First-principles data

(101)-oriented alpha-cristobalite SiO2 with 4.9 Q3 Si-OH surface sites per nm², band of the symmetric N-C stretch of CH3 bonded to N (mixed with the N-N stretch of NH bonded to Hf and N; one mode per cell) at the reacting site after the step O-HfCl3* + Me2NNH2 → O-HfCl2(NHNMe2)* + HCl (earlier: HfCl4 binds at O-H and loses Cl as HCl), 1.6 nm² supercell | PBEsol (remark: such values missed their lab check in r2SCAN+rVV10; the product may have lower forms) | harmonic vibrational wavenumber ν̃ 830 cm-1
β-Si3N4(10-10) with 4.5 NH2 and 4.5 NH per nm², band of the wag of NH2 bonded to Si (mixed with the bend of NH bonded to Hf and Si; motion of the slab's own bonds; the lower in wavenumber of 2 such; one mode per cell) at the reacting site after the step N-H* + HfCl4 → N-HfCl3* + HCl, 1.3 nm² cell | rev-vdW-DF2 (remark: such values missed their lab check in r2SCAN+rVV10; the product may have lower forms) | harmonic vibrational wavenumber ν̃ 724 cm-1
elemental silicon, boron–chromium defect pair (B_Si–Cr_i), charge 0, C3v symmetry, local vibrational mode: the only one found about its light atoms | PBEsol at r2SCAN's lattice (remark: further local modes may be missing) | harmonic vibrational frequency (64-site supercell, single k-point) 672 cm-1
pristine Ru(0001), band of the C-H stretch of CH3 bonded to Ru and Si (the lower in wavenumber of 2 such; 2 modes per cell) at the reacting site before the step SiMe3* → SiMe2* + Me* (earlier: SiMe3(NMe2) dissociates at its bond to NMe2), 1.0 nm² supercell | r2SCAN+rVV10 (remark: such values missed their lab check in r2SCAN+rVV10) | intensity-weighted ⟨ν̃_harm⟩ 2607 cm-1 | ν_anh (Morse estimate) 2453 cm-1 | harmonic frequency ω of the deuterated analog (D for H) 1905 cm-1
gallium(III) nitride, boron–cadmium defect pair (B_Ga–Cd_Ga), charge -1, C1 symmetry, local vibrational mode: the highest of 7, mainly a stretch of N-B | r2SCAN | ω_harm 836 cm-1 | harmonic vibrational frequency with the defect's ¹¹B replaced by ¹⁰B 858 cm-1 | harmonic frequency ω with nitrogen-15 substituted for one nitrogen-14 atom at a distance of 1.57 Å from the defect's boron 829 cm-1
amorphous InGaZnO4 with 6.9 OH per nm², band of the symmetric Si-Cl stretch of Cl bonded to Si (mixed with the Si-Si stretch of Si bonded to three Cl and Si; the highest in wavenumber of 3 such; one mode per cell) at the reacting site after the step O-H* + Si2Cl6 → O-Si(SiCl3)Cl2* + HCl (SiCl3 = trichlorosilyl), 1.2 nm² cell | r2SCAN+rVV10 (remark: such values missed their lab check in r2SCAN+rVV10; one small patch, and a learned potential made the glass; the product may have lower forms) | harmonic vibrational wavenumber ν̃ 610 cm-1 | harmonic frequency ω of the deuterated analog (D for H) 610 cm-1
hydroxylated monoclinic HfO2(-111) with terminal and bridging OH densities of 2.3 and 2.3 nm⁻² respectively, band of the Hf-O stretch of O bonded to Hf and Si (mixed with the skeletal bend at Si bonded to two C, N and O; one mode per cell) at the reacting site after the step O-H* + SiMe2(NMe2)2 → O-SiMe2(NMe2)* + HNMe2, 1.3 nm² supercell | rev-vdW-DF2 (remark: such values missed their lab check in r2SCAN+rVV10; the product may have lower forms; less sure, as it couples to atoms that were held) | harmonic vibrational wavenumber ν̃ 472 cm-1